First-principles data

| Compound | Symmetry | System | Method | Remark | Result |
|---|---|---|---|---|---|
| rhombohedral LaGaO3 | R-3c | -3% uniaxial strain along [0001], other dimensions held | r²SCAN | - | mean nearest-neighbour (NN) spacing 2.053 Å; shortest Ga nearest-neighbour distance 1.961 Å; longest Ga bond length in the first coordination shell 1.961 Å |
| BaZn3Si (barium zinc silicide) | I4mm, tetragonal | - | PET-MAD-S 1.6 (machine-learned potential) | - | bulk modulus 55 GPa |
| V3Se | Pm-3n | - | HSE06 | without LO-TO splitting | maximum zone-center phonon frequency (no LO-TO splitting) 296 cm^-1 |
| GaVO4 | C2/m | - | r²SCAN | doubtful | electron effective mass 1.93 m₀ |